r²SCAN gives W3Mo5 (space group #229) (in the unit cell of Nb3Mo5) a mean distance to the nearest neighbour of 2.773 Å and a mean distance from the W site to its 8 nearest neighbours of 2.773 Å.

r²SCAN gives In2NAs (space group P-4m2) (-2.4% biaxial strain in the (001) plane, other dimensions held) a mean distance to the nearest neighbour of 2.292 Å, a shortest distance from N to its first shell of neighbours of 2.212 Å and a longest distance from N to its first shell of neighbours of 2.212 Å.

r²SCAN gives Hg4S3Te (space group Amm2) (on the lattice of Cd4S3Te) a mean distance to the nearest neighbour of 2.583 Å and a mean distance from the Hg site to its 4 nearest neighbours of 2.623 Å.

r²SCAN predicts that YCuP (space group P-62m) (on the lattice of YRuP) has a mean distance to the nearest neighbour of 2.618 Å and a mean distance from the Cu site to its 12 nearest neighbours of 2.853 Å.

PBEsol predicts that NbRuPdCu (space group #47) (in the unit cell of NbRuNiCu) has a mean distance to the nearest neighbour of 2.567 Å and a mean distance from the Pd site to its 12 nearest neighbours of 2.645 Å.

r²SCAN predicts that HfCu2Al (space group #194) (in the unit cell of TiCu2Al) has a mean distance to the nearest neighbour of 2.480 Å and a mean distance from the Hf site to its 8 nearest neighbours of 2.644 Å.

r²SCAN predicts that MgZn2O3 (space group #119) (-2.25% biaxial strain in (110), no Poisson relaxation) has a mean distance to the nearest neighbour of 1.940 Å, a shortest distance from Mg to its first shell of neighbours of 1.930 Å and a longest distance from Mg to its first shell of neighbours of 1.930 Å.

r²SCAN predicts that Hf2Mo (space group Cmcm) (on the lattice of Ta2Mo) has a mean distance to the nearest neighbour of 2.650 Å and a mean distance from the Hf site to its 14 nearest neighbours of 3.013 Å.

r²SCAN gives Li3TaSe4 (space group #215) (in the unit cell of Li3VSe4) a mean distance to the nearest neighbour of 2.469 Å and a mean distance from the Ta site to its 4 nearest neighbours of 2.398 Å.

HSE06 predicts that Fr2BaCl4 (space group I4/mmm) (on the lattice of Fr2PbCl4) has a mean distance to the nearest neighbour of 3.036 Å and a mean distance from the Ba site to its 6 nearest neighbours of 2.901 Å.

r²SCAN predicts that NbZr2TiN2 (space group Amm2) (on the lattice of HfZr2TiN2) has a mean distance to the nearest neighbour of 2.180 Å and a mean distance from the Nb site to its 3 nearest neighbours of 2.228 Å.

r²SCAN gives Bi4O7 (space group #2) (+3% biaxial strain in (100), no Poisson relaxation) a mean distance to the nearest neighbour of 2.129 Å, a shortest distance from Bi to its first shell of neighbours of 2.067 Å and a longest distance from Bi to its first shell of neighbours of 2.948 Å.

HSE06 predicts that LaCuS2 (space group #156) (shear strain of +1.5% between the [0001] and [1-100] directions) has a mean distance to the nearest neighbour of 2.478 Å, a shortest distance from La to its first shell of neighbours of 2.802 Å and a longest distance from La to its first shell of neighbours of 2.951 Å.

r²SCAN gives YLaInSn (space group #216) (in the unit cell of CaLaInSn) a mean distance to the nearest neighbour of 3.382 Å and a mean distance from the Y site to its 8 nearest neighbours of 3.382 Å.

PBEsol gives Ti3FeRh2 (space group #123) (in the unit cell of Zr3FeRh2) a mean distance to the nearest neighbour of 2.743 Å and a mean distance from the Ti site to its first shell of neighbours of 2.925 Å.

r²SCAN gives In5Ga2P3As4 (space group #160) (in the unit cell of In5Ga2P3Sb4) a mean distance to the nearest neighbour of 2.644 Å and a mean distance from the As site to its 4 nearest neighbours of 2.694 Å.

HSE06 predicts that CsFeF6 (space group #166) (remark: doubtful: two programs disagree under PBEsol) has a mean distance to the nearest neighbour of 1.925 Å and a mean distance from the Fe site to its 6 nearest neighbours of 1.743 Å.

r²SCAN gives YInS2 (space group #166) (in the unit cell of ScInS2) a mean distance to the nearest neighbour of 2.772 Å and a mean distance from the Y site to its 6 nearest neighbours of 2.681 Å.

r²SCAN predicts that AgCu2PS4 (space group #31) (+1.6% biaxial strain in (001), no Poisson relaxation) has a mean distance to the nearest neighbour of 2.200 Å, a shortest distance from P to its first shell of neighbours of 2.088 Å and a longest distance from P to its first shell of neighbours of 2.097 Å.

r²SCAN predicts that YScPdPt (space group #38) (in the unit cell of YScPdCu) has a mean distance to the nearest neighbour of 2.801 Å and a mean distance from the Pt site to its 9 nearest neighbours of 2.872 Å.

PBEsol predicts that Ge2Sn2S3Se (space group #160) (shear strain of +1.12% between the [1-100] and [0001] directions) has a mean distance to the nearest neighbour of 2.675 Å, a shortest distance from Sn to its first shell of neighbours of 2.732 Å and a longest distance from Sn to its first shell of neighbours of 3.095 Å.

r²SCAN gives W2IrNi (space group #25) (under uniaxial strain of +3% in the [100] direction, other dimensions fixed) a mean distance to the nearest neighbour of 2.687 Å, a shortest distance from W to its first shell of neighbours of 2.675 Å and a longest distance from W to its first shell of neighbours of 2.835 Å.

HSE06 gives Fr2CuAgTiSe4 (space group #21) (in the unit cell of Fr2CuAgTiTe4) a mean distance to the nearest neighbour of 2.811 Å and a mean distance from the Se site to its 3 nearest neighbours of 2.594 Å.

rVV10 gives Nb2O5 (space group P-1) (on the lattice of V2O5) a mean distance to the nearest neighbour of 1.814 Å and a mean distance from the Nb site to its first shell of neighbours of 1.899 Å.

r²SCAN predicts that tantalum heminitride (space group #194) (in the unit cell of Mo2N) has a mean distance to the nearest neighbour of 2.154 Å and a mean distance from the Ta site to its 3 nearest neighbours of 2.154 Å.

r²SCAN gives delta-WN (space group P-6m2) (+2% biaxial strain in the (10-10) plane, other dimensions held) a mean distance to the nearest neighbour of 2.213 Å, a shortest distance from W to its first shell of neighbours of 2.213 Å and a longest distance from W to its first shell of neighbours of 2.228 Å.

r2SCAN+D3(BJ) gives GeSeS (space group #10) (in the unit cell of SiSeS) a mean distance to the nearest neighbour of 2.415 Å and a mean distance from the Ge site to its 6 nearest neighbours of 2.436 Å.

r²SCAN predicts that Ca2Au3Si (space group #166) (in the unit cell of Ca2Pd3Si) has a mean distance to the nearest neighbour of 2.711 Å and a mean distance from the Au site to its 12 nearest neighbours of 2.920 Å.

r²SCAN gives Pt5Mg (space group #123) (in the unit cell of Pt5Ag) a mean distance to the nearest neighbour of 2.781 Å and a mean distance from the Mg site to its 12 nearest neighbours of 2.783 Å.

r²SCAN gives CaCuMgSi2 (space group #119) (in the unit cell of CaAgMgSi2) a mean distance to the nearest neighbour of 2.653 Å and a mean distance from the Cu site to its 8 nearest neighbours of 2.815 Å.

HSE06 predicts that MgCdSi2P4 (space group I-4) (+2.4% biaxial strain in the (001) plane, other dimensions held) has a mean distance to the nearest neighbour of 2.363 Å, a shortest distance from P to its first shell of neighbours of 2.281 Å and a longest distance from P to its first shell of neighbours of 2.628 Å.

r²SCAN gives BaSrZnSi (space group R3m) (on the lattice of BaSrZnAl) a mean distance to the nearest neighbour of 3.005 Å and a mean distance from the Si site to its 3 nearest neighbours of 2.609 Å.